First-principles data

Compound, System, Method, Remark, Result
non-crystalline In–Ga–Zn oxide with [In]:[Ga]:[Zn] = 2:1:1, "O atom (bonded to 3 In at 2.07 to 2.14 Å), defect-free, quenched sample 3", LAK on r2SCAN geometries, such values missed their lab check; a learned potential made the glass, ¹⁷O quadrupole coupling C_Q (eQV_zz/h) 4.96 MHz
non-crystalline In–Ga–Zn oxide with [In]:[Ga]:[Zn] = 2:2:1, "O atom (bonded to 2 In and 2 Zn; 3.12 Å from the defect) at interstitial H (charge -1; as H on metal; nearest metals In at 1.8 Å, Ga at 1.9 Å, Zn at 3.3 Å, In at 3.4 Å and In at 3.4 Å)", LAK on r2SCAN geometries, such values missed their lab check; a learned potential made the glass; usually not the lowest form at this charge; includes a lasting rearrangement of the glass, ¹⁷O quadrupole coupling C_Q (eQV_zz/h) 2.15 MHz
AlMe2Cl adsorbed on α-cristobalite SiO2(101) with 4.9 OCH3 per nm², "coverage 0.61 per nm², intact", CCSD(T)-corrected RPA+rSE//r2SCAN+rVV10, "not checked against measurements; distant slab atoms move, so it may depend on the cell's size; counts from the monomer, though the vapour can be largely dimers; at best metastable, as a reacted form is lower in r2SCAN+rVV10", E_ad (negative values indicate attraction to the surface) -1.24 eV
"*WO₂Cl₂ → *WOCl₂ + *O on t-WSi₂(112) (tetragonal phase, Si-terminated)", -, RPBE//rev-vdW-DF2, this method puts whole depositions too far uphill; the surface itself rearranges, Δ_rE for separately adsorbed species 0.36 eV
a free-standing (101) film of 6 cation layers cut from tetragonal (P42/nmc) HfO2, "indexed on a 3.6 × 3.6 × 5.2 Å cell, bare, doped with 2 Gd for Hf and 1 O vacancy per 45 Å² cell, dopants in the second cation layer", r2SCAN+rVV10, not checked against measurements; the doped film is only metastable, dissolution energy of bixbyite Gd₂O₃ with displaced host cations forming monoclinic HfO₂ -0.699 eV per Gd; change in vacuum-level discontinuity on dopant incorporation (surface near the dopants minus remote surface) -1.22 eV
gas-phase reaction LaCl3(PMe3) → LaCl3 + PMe3, -, ωB97M(2)//PBE0-D3(BJ), not checked against measurements, bond dissociation enthalpy at 298 K 118.4 kJ/mol
CsCl-type OsAl, r2SCAN structure, r2SCAN + Boltzmann transport with a constant mean free path, this method missed its lab check, "295 K ordinary Hall coeff. (low field, − for electrons, + for holes) 1.32 ×10⁻¹⁰ m³/C"
V_O near the Al₂O₃/Si(001) interface, "5.4 Å into the amorphous Al2O3 from interface 1, the upper (001) face of Si against Al2O3, at a site bonded to 4 Al", HSE06, one site in one model; not converged with the cell's size; a lower structure may be missing; this method missed its lab check, effective U for charge state +1 -1.10 eV
interstitial Co in amorphous HfSiO₄, "charge 0, mean over cells' lowest sites", PBEsol on r2SCAN geometries, not checked against measurements; a learned potential made the glass; the glass settled further in some cells; this method may prefer other sites, solution energy with respect to elemental bulk Co 2.98 eV; solution energy relative to a free cobalt atom -2.84 eV
free-standing (001) slab of polar orthorhombic (Pca21) Hf₀.₅Zr₀.₅O₂ with 6 cation layers, "polar axis c, Hf and Zr in alternate planes, with 1 × (OH⁻ added on the positive face and H⁺ added on the negative face) per 26 Å² cell", r2SCAN+rVV10, not checked against measurements, separation of cation layers 1 and 2 (layer 1 at the face with positive polarization charge) 2.429 Å; separation of cation layers 2 and 3 (layer 1 at the face with positive polarization charge) 2.516 Å; separation of cation layers 3 and 4 (layer 1 at the face with positive polarization charge) 2.517 Å; separation of cation layers 4 and 5 (layer 1 at the face with positive polarization charge) 2.541 Å; separation of cation layers 5 and 6 (layer 1 at the face with positive polarization charge) 2.498 Å
gaseous CF3NO, name: trifluoronitrosomethane, ωB97M-V//ωB97X-D3(BJ), -, N 2p weight in the excess-electron MO of the relaxed anion 45 %; O 2p weight in the excess-electron MO of the relaxed anion 44 %; F 2p weight in the excess-electron MO of the relaxed anion 5 %; root-mean-square (RMS) radius of the orbital occupied by the extra electron in the geometry-optimized anion 1.3 Å
the gas-phase dissociative ionization e⁻ + YBr2(NH2) → YBr(NH2) + Br⁺ + 2 e⁻, -, CCSD(T)//ωB97X-D3(BJ), not checked against measurements, thermodynamic threshold energy at 0 K 16.42 eV
gas-phase dissociation Si(GeH3)(OMe)3 → Si(GeH3)(OMe)2 + OCH3, -, r2SCAN-D4//ωB97X-D3(BJ), not checked against measurements, D_0 4.71 eV
BF₃ adsorption complex on Si₀.₅Ge₀.₅(100)-(2x1) at an hydrogen coverage of one atom per dimer atom, "coverage 0.82 per nm², intact", rev-vdW-DF2//r2SCAN+rVV10, not checked against measurements; one random arrangement of the alloy, E_ad (negative values indicate attraction to the surface) -0.18 eV
reaction AsF₂Br(g) + e⁻ → AsF₂⁺(g) + Br(g) + 2e⁻, -, B2GP-PLYP-D3(BJ)//ωB97X-D3(BJ), not checked against measurements, thermodynamic threshold energy at 0 K 11.87 eV
a shorted capacitor of wurtzite AlN (0001) between O-ended IrO2(100) electrodes, "8 cation planes thick, rutile IrO2 strained to fit the film, single domain", r2SCAN+rVV10, not checked against measurements, average out-of-plane polar cation–anion displacement in the bulk 0.59 Å